beta-InSe, point defect Nb_Se, 1 in 16; B1WC; total spin magnetic moment of the cell 1 Bohr magnetons; largest local spin magnetic moment μ_spin 0.659 Bohr magnetons
GeSi6Sn3 in Cm, point defect P_Si (site 3 of 6), 1 in 18; DFT-r2SCAN (remark: doubtful); total spin magnetic moment of the cell 0.374 Bohr magnetons; largest local spin magnetic moment μ_spin 0.036 Bohr magnetons
KLi2LuSb2 in P-3m1, point defect Hf_Lu, 1 in 4; DFT-r2SCAN; total spin magnetic moment of the cell 1 Bohr magnetons; largest local spin magnetic moment μ_spin 0.489 Bohr magnetons
HfO8Ti3 in Cm, neutral point defect V_O (site 1 of 8), 36-atom cell; DFT-r2SCAN (remark: doubtful: the moment doesn't fit the electron count, so bands are partly filled on this k-mesh); total spin magnetic moment of the cell 0.739 Bohr magnetons; largest local spin magnetic moment μ_spin 0.199 Bohr magnetons
Np2Se5 in P42/nmc, Sb substituting for Se (4-fold site), 5% Sb; HISS; total spin magnetic moment of the cell 27 Bohr magnetons; largest local spin magnetic moment μ_spin 3.564 Bohr magnetons
GaMn8Zr3 in P3m1, neutral point defect V_Zr (next to 12 Mn and 4 Zr), 36-atom cell; HISS (remark: doubtful); total spin magnetic moment of the cell 73.92 Bohr magnetons
Cl4Cs3K in Cmmm, neutral point defect V_Cs (site 2 of 2), 32-atom cell; r²SCAN+rVV10; total spin magnetic moment of the cell 1 Bohr magnetons; largest local spin magnetic moment μ_spin 0.135 Bohr magnetons
wurtzite BeO in P63mc, Ru substituting for Be, 5.56% Ru; DFT-r2SCAN; total spin magnetic moment of the cell 1.999 Bohr magnetons; largest local spin magnetic moment μ_spin 1.521 Bohr magnetons
β-MgMoO4 in C2/m, point defect Cu_Mo (site 1 of 2), 1 in 4; LDA+U+SOC; total spin magnetic moment of the cell 3.001 Bohr magnetons; largest local spin magnetic moment μ_spin 0.805 Bohr magnetons; maximum magnitude of the site-projected orbital moment 0.002 Bohr magnetons
CuHO5STl in P2_1/m, neutral point defect V_O (site 1 of 4), 36-atom cell; r²SCAN0; total spin magnetic moment of the cell 2 Bohr magnetons; largest local spin magnetic moment μ_spin 0.816 Bohr magnetons
Cd3HgSe2Te2 in Pm, point defect Sb_Se (next to 3 Cd and 1 Hg), 1 in 8; PBEsol+D3(BJ) (remark: doubtful); total spin magnetic moment of the cell 0.442 Bohr magnetons; largest local spin magnetic moment μ_spin 0.152 Bohr magnetons
inverse spinel Mg2TiO4 in Imma, neutral Mg-on-Ti antisite, 28-atom cell; DFT-PBEsol; total spin magnetic moment of the cell 1.999 Bohr magnetons; largest local spin magnetic moment μ_spin 0.272 Bohr magnetons
F5OSn2 in C2/m, point defect N_O, 1 in 4; DFT-HSE06; total spin magnetic moment of the cell 1 Bohr magnetons
MnN in I4/mmm, point defect Ga_Mn, 1 in 16; DFT-HSE06; total spin magnetic moment of the cell 3.411 Bohr magnetons; largest local spin magnetic moment μ_spin 3.792 Bohr magnetons
pyrochlore-type In2O7Si2, point defect Cd_Si, 1 in 8; DFT-r2SCAN; total spin magnetic moment of the cell 2 Bohr magnetons; largest local spin magnetic moment μ_spin 0.207 Bohr magnetons
tetragonal NbO4Y in I4_1/a, point defect Te_Nb, 10% Te; DFT-PBEsol; total spin magnetic moment of the cell 1 Bohr magnetons; largest local spin magnetic moment μ_spin 0.158 Bohr magnetons